Computed values

compound  space group  system  functional  result
(NH4)4KMgZn6In2F21  P1  -  derived from HSE06, and from the study of self-trapping (r²SCAN, with the carrier's self-interaction removed), with any spin-orbit correction  computed conduction band minimum relative to the small hole polaron level, with any spin-orbit correction to Eg 1.59 eV
trigonal O3 Ta1 Ti5  P31m  -  r2SCAN  elastic shear modulus 95 GPa; tensile modulus 248 GPa
Mg3CdV4F16  Imm2  element: V  r²SCAN+U+V (U and V by linear response)  maximum local magnetic moment (r2SCAN+U+V) 2.32 μB
trigonal Sc1 Te2  P-3m1  -  rVV10  magnetic moment 0.00 Bohr magnetons per atom
Zn2TeSe  I-42d  -  r²SCAN+rVV10  bulk modulus K 59 GPa
AgGaSi3H2Br3  P-1  start: r²SCAN  GW (G₀W₀@r²SCAN)  computed band gap 3.17 eV
tetragonal Ba2 Cu1 O6 Ru1  P4/mmm  -  r2SCAN  maximum local moment m_max 1.20 μB; μ_0M_s 0.00 T; magnitude of the spin polarization at the Fermi level 0.00 %; min(E_non-FM) − EFM -80 meV per magnetic atom
triclinic KTiO2(OH)·H2O  P1  -  HSE06  magnetic moment 0.00 Bohr magnetons per atom
tetragonal Ir1 P1 Tb1  I41md  -  r2SCAN  ρ 11.30 g/cc; formation energy with respect to competing phases -15 meV per atom; electronic density of states at the Fermi level N(EF) 0.46 per eV per atom
orthorhombic Ga1 P1 S1 Zn1  Pmn21  substitutional copper impurity at the zinc site  r²SCAN, against HSE06's band edges  Cu acceptor ionization energy 0.64 eV; deepest defect level measured from the nearest band edge 0.64 eV
orthorhombic Mo1 N3 Nb1  Cmcm  -  r2SCAN  ρ 7.55 g/cc; formation energy with respect to competing phases 156 meV per atom; cohesion energy 5.96 eV per atom; electronic density of states at the Fermi level N(EF) 0.30 per eV per atom
trigonal O6 Th2 Zr1  P-3m1  -  r2SCAN  ρ 8.94 g/cc; formation energy with respect to competing phases 80 meV per atom; cohesion energy 7.81 eV per atom
LaNb7O19  P321  -  r2SCAN  ρ 5.33 g/cc; formation energy with respect to competing phases -2 meV per atom; cohesion energy 6.82 eV per atom
monoclinic Ge7 S8 Tl2  P21/c  -  HSE06  computed band gap 1.04 eV
tetragonal Be1 Hg1 Se2  I-42d  -  r2SCAN  bulk modulus K 63 GPa
cubic Ge1 Te1  P213  (3 1 0) surface  r2SCAN  γ_surf 0.23 J/m^2